Calculated properties

## CdF6LiRb (P312, #149)
DFT (LDA) results
D(E) averaged from about 0.2 eV below to about 0.2 eV above EF: 1.098 states/eV per atom

## AuMg4Tl (I422, #97)
HLE17 results
D(E) averaged from about 0.2 eV below to about 0.2 eV above EF: 0.355 states/eV per atom

## MoS2Se4Sn2 (P-3m1, #164)
LDA (VWN) results
D(E) averaged from about 0.2 eV below to about 0.2 eV above EF: 0.543 states/eV per atom
max. atomic spin moment ms: 0.000 Bohr magnetons

## Hf2N5TaW2 (P3m1, #156)
DFT-HSE06 results
D(E) averaged from about 0.2 eV below to about 0.2 eV above EF: 0.231 states/eV per atom

## AsMgRu (P4/nmm, #129)
DFT-PBEsol results
D(E) averaged from about 0.2 eV below to about 0.2 eV above EF: 0.568 states/eV per atom
G_VRH: 42.06 GPa
Hill-averaged Young's modulus: 111.9 GPa
c11: 197.6 GPa
c12: 83.72 GPa
c13: 62.84 GPa

## C4GeSi3Sn2 (I-4m2, #119)
DFT-r2SCAN results
D(E) averaged from about 0.2 eV below to about 0.2 eV above EF: 0.114 states/eV per atom

## Al4Ta (R-3m, #166)
DFT-PBEsol results
D(E) averaged from about 0.2 eV below to about 0.2 eV above EF: 0.493 states/eV per atom
orientationally averaged unscreened plasma frequency: 6.478 eV
intraband plasma frequency ωp (E ∥ ab): 7.351 eV
c-axis Drude plasma frequency: 4.219 eV
directionally averaged resistivity–mean free path product: 9.324 10⁻¹⁶ Ω m²
basal-plane ρλ: 7.566 10⁻¹⁶ Ω m²

## Rb4NbO4 (C2/m)
DFT-HSE06 results
D(E) averaged from about 0.2 eV below to about 0.2 eV above EF: 0.516 states/eV per atom

## NbPtRh2 (P4/mmm, #123)
rev-vdW-DF2 results
D(E) averaged from about 0.2 eV below to about 0.2 eV above EF: 0.657 states/eV per atom
Fermi-surface average of vF: 3.831 10⁵ m/s

## B3N4Ti (Pm, #6)
MGGAC results
D(E) averaged from about 0.2 eV below to about 0.2 eV above EF: 0.191 states/eV per atom

## Zr3Mg (Pmmm)
DFT-PBEsol results
D(E) averaged from about 0.2 eV below to about 0.2 eV above EF: 1.036 states/eV per atom
G_VRH: 34.30 GPa
Hill-averaged Young's modulus: 89.64 GPa
orientationally averaged unscreened plasma frequency: 3.532 eV
directionally averaged resistivity–mean free path product: 13.43 10⁻¹⁶ Ω m²
ν_VRH: 0.307

## ErFe2Si2 (I4/mmm, #139), +2% biaxial strain in the (001) plane, other dimensions held
PBEsol+SOC results
remark: doubtful
D(E) averaged from about 0.2 eV below to about 0.2 eV above EF: 2.590 states/eV per atom

## Rh2CuAl (Fm-3m)
DFT-PBEsol results
D(E) averaged from about 0.2 eV below to about 0.2 eV above EF: 0.985 states/eV per atom
Fermi-surface average of vF: 3.482 10⁵ m/s

## MgTa2Zr (P4mm, #99), on the lattice of MgHf2Zr
DFT-HSE06 results
D(E) averaged from about 0.2 eV below to about 0.2 eV above EF: 0.852 states/eV per atom
Fermi-surface average of vF: 2.860 10⁵ m/s

## Ba2PtGa (R3m)
r2SCAN+rVV10 results
D(E) averaged from about 0.2 eV below to about 0.2 eV above EF: 1.040 states/eV per atom

## AgMgZn (I4mm, #107)
HISS results
remark: doubtful: the k-mesh, or the interpolation on it, may be too coarse
D(E) averaged from about 0.2 eV below to about 0.2 eV above EF: 0.226 states/eV per atom
Fermi-surface average of vF: 12.48 10⁵ m/s